Calculated properties

Rb2KMg3H9 [R-3m]
functional: DFT-r2SCAN
closest Mg–H contact distance: 1.97 Å
closest K–H contact distance: 2.96 Å
closest Rb–H contact distance: 2.98 Å

lead cadmium selenide Pb3CdSe4 [R-3m, No. 166]
functional: r²SCAN shifted to the HSE06 gap + SOC
index of refraction at 589 nm for light polarized perpendicular to the c-axis: 4.80
index of refraction along c at a wavelength of 589 nm: 5.02

CoSbO2Br [P21/m]
functional: r²SCAN+U+rVV10
energy above the convex hull: 47 meV atom⁻¹
mass per unit volume: 5.79 g cm⁻³
energy of formation including the spin-orbit interaction: -1.168 eV per atom

LaPtGa6 intermetallic [P4/mmm, No. 123]
functional: DFT-r2SCAN
C_abs/V of a small sphere in water (400–700 nm): 12 μm²/μm³
C_abs/V of a small sphere in water (700–1350 nm): 5.0 μm²/μm³

CaMg2CuAu4 intermetallic [R-3m, No. 166]
functional: DFT-r2SCAN
ε″ (interband, 3 eV): 8.0
ε″ (interband, 5 eV): 3.4

Pb2IrF8 [C2/m]
functional: DFT-r2SCAN
valence-band hole effective mass at an angle of 6° to c: 5.5 m_0
hole effective mass at 6 degrees from the direction perpendicular to the bc plane: 39 m_0
mh* (∥ b): 48 m_0

rubidium sodium iron chloride RbNaFe2Cl8 [C2/m, No. 12]
functional: r²SCAN+U+rVV10
unsigned quadrupole coupling constant (QCC) of Na: 0.713 MHz
max. NQR freq. (Na): 0.357 MHz
main component Vzz of the EFG tensor at Fe: -1.94 ×10²¹ V/m²
iron electric field gradient (EFG) asymmetry parameter: 0.21

Mn2GeO4 (manganese(II) orthogermanate) [Imma, No. 74]
functional: r²SCAN+U
average volume per atom: 11.4 Å³ per atom